DFT results

Within r2SCAN, SnGeSi2O8 (Cmm2) (-3% biaxial strain in the (001) plane) is found to have an electron effective mass of 0.35 m_e.